DFT results

PBEsol ΔSCF on r2SCAN+rVV10 geometries predicts that a surface Zr atom (bonded to 6 O; 0.9 Å below the adsorbate-free surface's top heavy atom) beside reacted acetylacetone (enol) (split into C5H7O2 (on Zr) and H (on O)) on bare (001) surface of monoclinic ZrO2 (coverage 0.93 per nm²) (remark: its lab check passed, but had no case like this; the surface is metastable, as it has a lower form; its calibration, in a metal, may not carry over; other products may be lower; less sure for a transition metal in a compound) has a binding energy Eb of the zirconium 3d5/2 level with respect to the vacuum level of the surface without adsorbates (calibrated to one measured line) of 186.84 eV.